[r²SCAN ΔSCF] amorphous In-Ga-Zn oxide (In:Ga:Zn = 2:2:1), Ga atom (neighbours O at 1.90, 1.91, 1.95 and 1.97 Å; H at 1.67 Å; nearest metal Zn at 2.88 Å; 1.67 Å from the defect) at interstitial H (charge -1; as H on metal; nearest metals Ga at 1.7 Å, Zn at 1.7 Å, In at 3.0 Å, Ga at 3.0 Å and In at 3.2 Å) (remark: not checked against measurements; a learned potential made the glass; usually not the lowest form at this charge; includes a lasting rearrangement of the glass; without the cell's charged background, about 0.2 eV higher per unit of positive charge): core-level Ga 2p binding-energy shift (relative to its element's mean in the defect-free film) = -0.17 eV
[HSE06 ΔSCF on r²SCAN geometries] amorphous Ga-Zn oxide (Ga:Zn = 2:1), Ga atom (neighbours O at 1.91, 1.92, 2.11 and 2.17 Å; H at 1.54 Å; nearest metal Ga at 2.83 Å; 1.54 Å from the defect) at an O vacancy holding one H (charge -1; as H on metal; the missing O was bonded to 3 Ga; nearest metals Ga at 1.4 Å, Ga at 1.6 Å, Ga at 2.2 Å, Ga at 3.4 Å and Zn at 3.4 Å) (remark: not checked against measurements; a learned potential made the glass; metals trap two of the electrons, and in HSE06 such forms are almost never as stable as charge +1; without the cell's charged background, about 0.2 eV higher per unit of positive charge): core-level Ga 2p binding-energy shift (relative to its element's mean in the defect-free film) = 0.00 eV
[HSE06 ΔSCF on r²SCAN geometries] InGaZnO4 with an amorphous structure, Ga atom (with a share of the trapped electrons; neighbours O at 1.86, 1.90 and 1.94 Å; nearest metal Ga at 2.46 Å; 5.19 Å from the defect) at an O vacancy holding one H (charge -1; as H on metal; the missing O was bonded to 2 In and 2 Zn; nearest metals In at 2.0 Å, Zn at 2.0 Å, In at 2.5 Å, Zn at 2.8 Å and Ga at 3.6 Å) (remark: not checked against measurements; a learned potential made the glass; it may ionize in a larger cell; metals trap two of the electrons, and in HSE06 such forms are almost never as stable as charge +1; without the cell's charged background, about 0.2 eV higher per unit of positive charge): core-level Ga 2p binding-energy shift (relative to its element's mean in the defect-free film) = -0.92 eV
[r²SCAN ΔSCF] β-Ga2O3 (C2/m), vacancy of O next to interstitial H, charge +1, on the O site with 3 Ga at 1.84 to 1.94 Å, atom: Ga with 1 H at 1.62 Å and 3 O at 1.84 to 1.86 Å, 1.6 Å from the defect (remark: such values missed their lab check, which had only other elements; the H fills the vacancy): core-level Ga 2p binding-energy shift (relative to the same site in the perfect crystal) = 0.44 eV, core-level Ga 2p binding-energy shift (relative to the mean over Ga's sites in the perfect crystal) = 0.49 eV, initial-state part of the Ga 2p shift (relative to the same site in the perfect crystal) = 0.66 eV, final-state (screening) part of the Ga 2p shift (relative to the same site in the perfect crystal) = -0.22 eV
[HSE06 ΔSCF on r²SCAN geometries] a-InGaO (In:Ga = 1:2), Ga atom (neighbours O at 1.90, 1.91, 1.98, 2.00, 2.14 and 2.33 Å; nearest metal Ga at 2.99 Å), defect-free, quenched sample 2 (remark: not checked against measurements; a learned potential made the glass): core-level Ga 2p binding-energy shift (relative to its element's mean in the defect-free film) = -0.13 eV
[r²SCAN ΔSCF] amorphous In-Ga-Zn oxide (In:Ga:Zn = 3:1:2), Ga atom (with a share of the trapped electrons; neighbours O at 1.85, 1.88 and 1.90 Å; nearest metal In at 2.55 Å; 1.7 Å from the defect) at an O vacancy (charge 0; the missing O was bonded to 1 In, 1 Ga and 2 Zn; nearest metals Ga at 1.7 Å, In at 1.9 Å, Zn at 2.4 Å, Zn at 2.9 Å and Zn at 2.9 Å) (remark: not checked against measurements; a learned potential made the glass; includes a lasting rearrangement of the glass): core-level Ga 2p binding-energy shift (relative to its element's mean in the defect-free film) = -0.16 eV
[r²SCAN ΔSCF] zinc-blende GaAs (F-43m), vacancy of As next to a vacancy of Ga, charge 0, atom: Ga with 3 As at 2.39 to 2.40 Å, 3.0 Å from the defect (remark: such values missed their lab check, which had only other elements; one k-point can split like atoms by about 0.3 eV; less sure, as charge may have moved towards the hole): core-level Ga 2p binding-energy shift (relative to the perfect crystal) = 0.64 eV, final-state (screening) part of the Ga 2p shift (relative to the perfect crystal) = -0.04 eV
[LAK ΔSCF on r²SCAN geometries] a-GaZnO (Ga:Zn = 1:1), Ga atom (with a share of the trapped electrons; neighbours O at 1.88, 1.90 and 1.94 Å; nearest metal Ga at 2.41 Å; 4.46 Å from the defect) at interstitial H (charge -1; as a hydroxyl; nearest metals Ga at 2.4 Å, Ga at 2.5 Å, Zn at 2.5 Å, Ga at 2.7 Å and Ga at 2.9 Å) (remark: not checked against measurements; a learned potential made the glass; metals trap two of the electrons, and in HSE06 such forms are almost never as stable as charge +1; includes a lasting rearrangement of the glass; without the cell's charged background, about 0.2 eV higher per unit of positive charge): core-level Ga 2p binding-energy shift (relative to its element's mean in the defect-free film) = -0.13 eV
[HSE06 ΔSCF on r²SCAN geometries] amorphous multicomponent oxide with In, Ga and Zn cations in a mole ratio of 2:3:1, nearest metal to an H on metal at an O vacancy holding one H (charge -1; with two electrons trapped on metals) (remark: not checked against measurements; a learned potential made the glass; without the cell's charged background, about 0.2 eV higher per unit of positive charge; most sites may ionize in a larger cell; some sites include a lasting rearrangement of the glass; most sites are probably less stable than at charge +1): core-level Ga 2p binding-energy shift (relative to its element's mean in the defect-free film, mean over 6 sites where that is Ga) = -0.11 eV, core-level Ga 2p binding-energy shift (relative to its element's mean in the defect-free film, lowest of 6 sites where that is Ga) = -0.45 eV, core-level Ga 2p binding-energy shift (relative to its element's mean in the defect-free film, highest of 6 sites where that is Ga) = 0.32 eV
[r²SCAN ΔSCF] amorphous multicomponent oxide with In, Ga and Zn cations in a mole ratio of 1:3:2, Ga atom (neighbours O at 1.84, 1.88, 1.94, 1.99 and 2.08 Å; nearest metal Ga at 2.84 Å), defect-free, quenched sample 3 (remark: not checked against measurements; a learned potential made the glass): core-level Ga 2p binding-energy shift (relative to its element's mean in the defect-free film) = 0.14 eV
[HSE06 ΔSCF on r²SCAN geometries] amorphous multicomponent oxide with In, Ga and Zn cations in a mole ratio of 4:2:3, Ga atom (neighbours O at 1.89, 1.91, 1.93, 1.98 and 2.08 Å; nearest metal Zn at 2.85 Å; 3.33 Å from the defect) at interstitial H (charge +1; as a hydroxyl; nearest metals Ga at 2.4 Å, Zn at 2.5 Å, In at 2.5 Å, Zn at 2.7 Å and In at 2.7 Å) (remark: not checked against measurements; a learned potential made the glass; without the cell's charged background, about 0.2 eV higher per unit of positive charge): core-level Ga 2p binding-energy shift (relative to its element's mean in the defect-free film) = 0.48 eV
[LAK ΔSCF on r²SCAN geometries] amorphous multicomponent oxide with In, Ga and Zn cations in a mole ratio of 1:4:1, Ga atom (neighbours O at 1.87, 1.88, 2.03 and 2.08 Å; H at 1.56 Å; nearest metal Ga at 2.90 Å; 1.56 Å from the defect) at an O vacancy holding one H (charge -1; as H on metal; the missing O was bonded to 3 Ga; nearest metals Ga at 1.5 Å, Ga at 1.6 Å, Ga at 2.1 Å, Ga at 2.7 Å and Ga at 3.4 Å) (remark: not checked against measurements; a learned potential made the glass; metals trap two of the electrons, and in HSE06 such forms are almost never as stable as charge +1; without the cell's charged background, about 0.2 eV higher per unit of positive charge): core-level Ga 2p binding-energy shift (relative to its element's mean in the defect-free film) = -0.46 eV